Simulation summary

Q: What does r2SCAN-D4/SMD//B3LYP-D4 give for the aqueous cleavage of the Si-O bond of Si(OSiH3)2(OH)-OSiH3 (a cluster model of SiO2) by H2PO4⁻ (3 further explicit waters, etchant at 1 mol/L, associative path) (remark: this method missed its lab check)?
A: The ΔG_RC relative to isolated reactants (T = 25 °C) is 3.3 kJ mol⁻¹, the Gibbs energy of activation Δ‡G for TS1 measured from the isolated reactants (formation of the Si-O bond, 25 °C) is 41.6 kJ mol⁻¹, the Gibbs energy of the addition intermediate at 25 °C measured from the isolated reactants is 31.5 kJ mol⁻¹, the free-energy change from the separated reactants to the second transition state (Si–O bond scission accompanied by hydrogen transfer) at 25 °C is 49.2 kJ mol⁻¹ and the relative free energy of the product complex (PC) at 25 °C, with the sum of the isolated reactants set to zero is 14.6 kJ mol⁻¹.

Task: estimate the rev-vdW-DF2 result for an ordered monolayer of the silanetriol C12H12O3Si (O-H* + R-Si(OH)3 → O-Si(OH)2R* + H2O, R = biphenyl-4-yl) on hydroxylated α-quartz SiO2(0001) (9.7 geminal silanols/nm²) (Γ = 4.87 molecules nm⁻², 2/cell) (remark: this kind of calculation missed its lab check; the silanes aren't cross-linked; includes a rearrangement of the surface).
Answer: ML thickness (top atom of uncoated substrate to top atom of film, leaving out H) 10.2 angstrom